DFT results

Formula, Space group, Case, Theory, Result, experiment
ZnCd2Te3, "Cmc21, #36", -, r²SCAN, mass density 5.654 g/cm^3; mean nearest-neighbour distance 2.742 Å; a 4.512 Å; length of lattice vector b 23.59 Å; unit cell dimension c 7.426 Å; mean distance between the tellurium site and the 4 closest atoms 2.778 Å, -
α-lead(II) oxide, -, -, r²SCAN+rVV10, a 3.979 Å; unit cell dimension c 5.011 Å; mass density 9.345 g/cm^3; mean nearest-neighbour distance 2.315 Å, "a = 3.975, c = 5.023 Å (red, tetragonal, 300 K), density 9.14 g/cm³ (litharge, tetragonal, specific gravity)"
CrMo2W, "F-43m, #216", -1.5% (001) biaxial strain, r²SCAN, energy difference ΔE with respect to the unstrained lattice 12.13 meV atom⁻¹; mean biaxial stress (tension positive) -9.259 GPa, -
ordered Cd0.5Mg0.5S0.5Se0.5, "R3m, #160", -1.5% (0001) biaxial strain, PET-OMat-S+D3(BJ) (machine-learned potential), volume per atom 25.0 Å³ per atom, -